| Compound | System | Method | Remark | Result |
|---|---|---|---|---|
| Mg+Si co-substituted rocksalt AlN (cation-site fractions: 16.7% Mg, 16.7% Si) | relaxed lattice parameters and positions (zero stress), one Al₃₂Mg₈Si₈N₄₈ SQS, no configurational averaging | r2SCAN+rVV10 | - | ECN of Al 5.9; d_mean(Al), bond length 2.021 Å; ECN of Si 5.8; d_mean(Si), bond length 1.931 Å; ECN of Mg 5.9; d_mean(Mg), bond length 2.097 Å |
| rock salt Ga0.75Sc0.25N with Al on 50% of the cation sites | stress-free, one quasi-random Al24Sc12Ga12N48 cell | r2SCAN+rVV10 | - | ECN of Al 5.9; d_mean(Al), bond length 2.066 Å; ECN of Sc 5.9; d_mean(Sc), bond length 2.165 Å; ECN of Ga 5.8; d_mean(Ga), bond length 2.103 Å |
| wurtzite AlN with Sc on 8.33% of the cation sites | (0001) film at -2% biaxial strain, one quasi-random Al44Sc4N48 cell | r2SCAN+rVV10 | - | ECN of Al 4.0; d_mean(Al), bond length 1.876 Å; ECN of Sc 4.0; d_mean(Sc), bond length 2.034 Å; ECN of N 3.9; d_mean(N), bond length 1.884 Å |
| w-Al₀.₆₇Sc₀.₃₃N with 6.25% Ti and 2.08% compensating vacancies on the cation sublattice | relaxed lattice parameters and positions (zero stress), one Al₂₈Sc₁₆Ti₃N₄₈ SQS, no configurational averaging | r2SCAN+rVV10 | - | ECN of Al 4.0; d_mean(Al), bond length 1.906 Å; ECN of Sc 4.1; d_mean(Sc), bond length 2.088 Å; ECN of Ti 4.1; d_mean(Ti), bond length 1.949 Å |
| hexagonal wurtzite AlN | no applied stress or strain | r2SCAN+rVV10 | - | ECN of Al 4.0; d_mean(Al), bond length 1.889 Å; ECN of N 4.0; d_mean(N), bond length 1.889 Å |
| arsenic-substituted AlN in the wurtzite structure at an anion-site concentration of 8.33% | fully relaxed Al₄₈N₄₄As₄ supercell | r2SCAN+rVV10 | - | ECN of Al 3.7; d_mean(Al), bond length 1.911 Å; ECN of N 4.0; d_mean(N), bond length 1.906 Å; ECN of As 4.4; d_mean(As), bond length 2.328 Å |
| zinc blende AlN with La on 8.33% of the cation sites | stress-free, one quasi-random Al44La4N48 cell | r2SCAN+rVV10 | - | ECN of Al 4.0; d_mean(Al), bond length 1.904 Å; ECN of La 4.0; d_mean(La), bond length 2.311 Å; ECN of N 3.7; d_mean(N), bond length 1.907 Å |
| AlN with 50% cation-site Sc doping in the layered-hexagonal (h-BN-type) phase, layers held planar | in-plane lattice fixed to that of wurtzite (0001) at +1% biaxial strain, one Al₂₄Sc₂₄N₄₈ special quasirandom structure | r2SCAN+rVV10 | - | ECN of Al 4.1; d_mean(Al), bond length 1.941 Å; ECN of Sc 4.7; d_mean(Sc), bond length 2.099 Å; ECN of N 4.3; d_mean(N), bond length 2.011 Å |
| AlN with 33.3% cation-site Yb doping in the layered-hexagonal (h-BN-type) phase, layers held planar | relaxed lattice parameters and positions (zero stress), one Al₃₂Yb₁₆N₄₈ SQS, no configurational averaging | r2SCAN+rVV10 | - | ECN of Al 4.2; d_mean(Al), bond length 1.973 Å; ECN of Yb 4.7; d_mean(Yb), bond length 2.207 Å; ECN of N 4.1; d_mean(N), bond length 2.028 Å |
| magnesium- and oxygen-doped cubic rocksalt Al₀.₆₇Sc₀.₃₃N (4.17% of cation sites and 4.17% of anion sites, respectively) | relaxed lattice parameters and positions (zero stress), one Al₃₀Sc₁₆Mg₂N₄₆O₂ SQS, no configurational averaging | r2SCAN+rVV10 | - | ECN of Al 5.8; d_mean(Al), bond length 2.065 Å; ECN of Sc 5.9; d_mean(Sc), bond length 2.163 Å; ECN of Mg 5.9; d_mean(Mg), bond length 2.139 Å |
| antipolar orthorhombic (Pbca) Hf0.5Zr0.5O2 with Al on 6.25% of the cation sites and compensating vacancies on 1.56% of the O sites | clamped to the polar phase's (001) plane at 0% biaxial strain, in its own lowest orientation, one quasi-random Hf15Zr15Al2O63 cell | r2SCAN+rVV10 | - | ECN of Al 4.9; d_mean(Al), bond length 1.906 Å; ECN of Hf 6.8; d_mean(Hf), bond length 2.130 Å; ECN of Zr 6.6; d_mean(Zr), bond length 2.140 Å |
| Be-doped AlN in the planar-constrained layered hexagonal phase (6.25% cation substitution, compensating vacancies at 2.08% of N sites) | relaxed lattice parameters and positions (zero stress), one Al₄₅Be₃N₄₇ SQS, no configurational averaging | r2SCAN+rVV10 | - | ECN of Al 4.6; d_mean(Al), bond length 1.936 Å; ECN of Be 3.3; d_mean(Be), bond length 1.797 Å; ECN of N 4.6; d_mean(N), bond length 1.928 Å |
| rock salt AlN with Cr on 25% of the cation sites | stress-free, one quasi-random Al36Cr12N48 cell | r2SCAN+rVV10 | an electronic state is unsure | ECN of Al 6.0; d_mean(Al), bond length 2.027 Å; ECN of Cr 6.0; d_mean(Cr), bond length 2.061 Å; ECN of N 6.0; d_mean(N), bond length 2.035 Å |
| wurtzite AlN with Zn on 16.7% of the cation sites and Hf on 16.7% of the cation sites | (0001) film at +2% biaxial strain, one quasi-random Al32Zn8Hf8N48 cell | r2SCAN+rVV10 | - | ECN of Al 3.9; d_mean(Al), bond length 1.913 Å; ECN of Zn 3.9; d_mean(Zn), bond length 2.054 Å; ECN of Hf 4.0; d_mean(Hf), bond length 2.061 Å |
| Pca2₁ HfO₂ with 6.25% Al on cation sites, compensated by vacancies on 1.56% of O sites | -1% biaxial strain relative to the polar phase's (001) plane, lowest-energy orientation for this phase, one Hf₃₀Al₂O₆₃ SQS cell | r2SCAN+rVV10 | - | ECN of Al 5.2; d_mean(Al), bond length 1.912 Å; ECN of Hf 6.6; d_mean(Hf), bond length 2.118 Å; ECN of O 3.3; d_mean(O), bond length 2.102 Å |
| layered hexagonal phase of AlN containing zinc at 12.5% and molybdenum at 4.17% of the cation sites, constrained to stay flat | relaxed lattice parameters and positions (zero stress), one Al₄₀Zn₆Mo₂N₄₈ SQS, no configurational averaging | r2SCAN+rVV10 | - | ECN of Al 4.4; d_mean(Al), bond length 1.939 Å; ECN of Zn 4.5; d_mean(Zn), bond length 2.057 Å; ECN of Mo 4.2; d_mean(Mo), bond length 1.915 Å |
| Ga-substituted wurtzite Al₀.₇₅Sc₀.₂₅N (8.33% cation-site substitution) | (0001) epitaxial film, +2% biaxial strain, alloy modeled by one Al₃₂Sc₁₂Ga₄N₄₈ SQS | r2SCAN+rVV10 | - | ECN of Al 4.0; d_mean(Al), bond length 1.917 Å; ECN of Ga 4.0; d_mean(Ga), bond length 1.970 Å; ECN of Sc 4.0; d_mean(Sc), bond length 2.094 Å |
| AlN with 16.7% cation-site Gd doping in the layered-hexagonal (h-BN-type) phase, layers held planar | in-plane lattice fixed to that of wurtzite (0001) at +2% biaxial strain, one Al₄₀Gd₈N₄₈ special quasirandom structure | r2SCAN+rVV10 | - | ECN of Al 3.6; d_mean(Al), bond length 1.880 Å; ECN of Gd 4.6; d_mean(Gd), bond length 2.220 Å; ECN of N 3.3; d_mean(N), bond length 1.895 Å |
| cubic zinc-blende Al₀.₆₇Sc₀.₃₃N with 2.08% of the cations substituted by Y | relaxed lattice parameters and positions (zero stress), one Al₃₁Sc₁₆YN₄₈ SQS, no configurational averaging | r2SCAN+rVV10 | - | ECN of Al 4.0; d_mean(Al), bond length 1.913 Å; ECN of Sc 4.0; d_mean(Sc), bond length 2.075 Å; ECN of Y 4.0; d_mean(Y), bond length 2.191 Å |
| halite-type Al₀.₈₃Sc₀.₁₇N with yttrium replacing 16.7% of the host cations | relaxed lattice parameters and positions (zero stress), one Al₃₂Sc₈Y₈N₄₈ SQS, no configurational averaging | r2SCAN+rVV10 | - | ECN of Al 5.5; d_mean(Al), bond length 2.067 Å; ECN of Sc 5.8; d_mean(Sc), bond length 2.192 Å; ECN of Y 5.8; d_mean(Y), bond length 2.287 Å |
| zinc blende AlN with Zn on 16.7% of the cation sites and Ta on 8.33% of the cation sites | stress-free, one quasi-random Al36Zn8Ta4N48 cell | r2SCAN+rVV10 | - | ECN of Al 3.9; d_mean(Al), bond length 1.891 Å; ECN of Ta 3.9; d_mean(Ta), bond length 1.939 Å; ECN of Zn 3.7; d_mean(Zn), bond length 2.015 Å |
| Ga-substituted wurtzite Al₀.₆₇Sc₀.₃₃N (16.7% cation-site substitution) | (0001) epitaxial film, +1% biaxial strain, alloy modeled by one Al₂₄Sc₁₆Ga₈N₄₈ SQS | r2SCAN+rVV10 | - | ECN of Al 4.0; d_mean(Al), bond length 1.912 Å; ECN of Sc 4.0; d_mean(Sc), bond length 2.085 Å; ECN of Ga 4.0; d_mean(Ga), bond length 1.971 Å |
| Y-substituted wurtzite Al₀.₇₅Sc₀.₂₅N (16.7% cation-site substitution) | (0001) epitaxial film, +3% biaxial strain, alloy modeled by one Al₂₈Sc₁₂Y₈N₄₈ SQS | r2SCAN+rVV10 | - | ECN of Al 3.9; d_mean(Al), bond length 1.936 Å; ECN of Y 4.4; d_mean(Y), bond length 2.255 Å; ECN of Sc 4.2; d_mean(Sc), bond length 2.129 Å |
| AlN with 33.3% cation-site Cr doping in the layered-hexagonal (h-BN-type) phase, layers held planar | relaxed lattice parameters and positions (zero stress), one Al₃₂Cr₁₆N₄₈ SQS, no configurational averaging | r2SCAN+rVV10 | an electronic state is unsure | ECN of Al 4.8; d_mean(Al), bond length 1.953 Å; ECN of Cr 4.9; d_mean(Cr), bond length 2.011 Å; ECN of N 4.8; d_mean(N), bond length 1.971 Å |
| wurtzite AlN with 16.7% Zn and 16.7% Si on the cation sublattice | (0001) epitaxial film, -1% biaxial strain, alloy modeled by one Al₃₂Zn₈Si₈N₄₈ SQS | r2SCAN+rVV10 | - | ECN of Al 3.9; d_mean(Al), bond length 1.872 Å; ECN of Zn 3.9; d_mean(Zn), bond length 1.996 Å; ECN of Si 3.9; d_mean(Si), bond length 1.761 Å |
| monoclinic P21/c HfO₂ with 6.25% cation-site Al doping and 1.56% of O sites vacant for charge compensation | relaxed lattice parameters and positions (zero stress), one Hf₃₀Al₂O₆₃ SQS, no configurational averaging | r2SCAN+rVV10 | - | ECN of Al 5.2; d_mean(Al), bond length 1.924 Å; ECN of Hf 6.6; d_mean(Hf), bond length 2.118 Å; ECN of O 3.3; d_mean(O), bond length 2.106 Å |
| cubic zinc-blende Al₀.₇₅Sc₀.₂₅N with Zr substituted on 12.5% of the cation sites and 4.17% of the cation sites left vacant for charge compensation | relaxed lattice parameters and positions (zero stress), one Al₂₈Sc₁₂Zr₆N₄₈ SQS, no configurational averaging | r2SCAN+rVV10 | - | ECN of Al 4.0; d_mean(Al), bond length 1.910 Å; ECN of Sc 4.0; d_mean(Sc), bond length 2.081 Å; ECN of Zr 4.0; d_mean(Zr), bond length 2.070 Å |
| zinc blende AlN with Hf on 6.25% of the cation sites and compensating vacancies on 2.08% of the cation sites | stress-free, one quasi-random Al44Hf3N48 cell | r2SCAN+rVV10 | - | ECN of Al 4.0; d_mean(Al), bond length 1.894 Å; ECN of Hf 3.9; d_mean(Hf), bond length 2.025 Å; ECN of N 3.9; d_mean(N), bond length 1.900 Å |
| P21/c ZrO₂ with 12.5% of the cations replaced by Al and 6.25% by W | relaxed lattice parameters and positions (zero stress), one Zr₂₆Al₄W₂O₆₄ SQS, no configurational averaging | r2SCAN+rVV10 | - | ECN of Al 5.0; d_mean(Al), bond length 1.899 Å; ECN of Zr 6.4; d_mean(Zr), bond length 2.125 Å; ECN of W 5.3; d_mean(W), bond length 1.917 Å |
| tetragonal (P42/nmc) Hf0.5Zr0.5O2 with Al on 12.5% of the cation sites and compensating vacancies on 3.12% of the O sites | clamped to the polar phase's (001) plane at +2% biaxial strain, in its own lowest orientation, one quasi-random Hf14Zr14Al4O62 cell | r2SCAN+rVV10 | the tetragonal cell is distorted, and is tetragonal only on average | ECN of Al 4.2; d_mean(Al), bond length 1.823 Å; ECN of Hf 6.1; d_mean(Hf), bond length 2.120 Å; ECN of Zr 6.4; d_mean(Zr), bond length 2.152 Å |
| wurtzite Al0.75Sc0.25N with Ge on 18.8% of the cation sites and compensating vacancies on 6.25% of the cation sites | stress-free, one quasi-random Al24Sc12Ge9N48 cell | r2SCAN+rVV10 | - | ECN of Al 3.9; d_mean(Al), bond length 1.894 Å; ECN of Ge 3.9; d_mean(Ge), bond length 1.867 Å; ECN of Sc 4.1; d_mean(Sc), bond length 2.093 Å |
| polar orthorhombic (Pca21) ZrO2 with Al on 12.5% of the cation sites, Ge on 6.25% of the cation sites and compensating vacancies on 3.12% of the O sites | stress-free, one quasi-random Zr26Al4Ge2O62 cell | r2SCAN+rVV10 | the polar phase is strongly distorted | ECN of Al 4.8; d_mean(Al), bond length 1.870 Å; ECN of Zr 6.1; d_mean(Zr), bond length 2.115 Å; ECN of Ge 5.3; d_mean(Ge), bond length 1.896 Å |